DFT results

Calculations on Ga on Al's site next to Mg on Al's site in θ-Al2O3 (C2/m) (charge 0, spin 1/2, on the Al site with 4 O at a mean 1.77 Å and the Al site with 6 O at a mean 1.93 Å, about C1 symmetry, nucleus: O with 3 Al at 1.77 to 1.87 Å, 2.65 Å from the atom with the most spin) with r2SCAN on HSE06 geometries (remark: HSE06, which gave the structure, may spread the hole too far; in a test radical the isotropic part was over 25% off the all-electron value) yield a Fermi contact hyperfine coupling a_iso of ¹⁷O of -10.7 MHz and a ¹⁷O anisotropic HFCC A_aniso (A∥ = A_iso + 2A_aniso) of -10.6 MHz.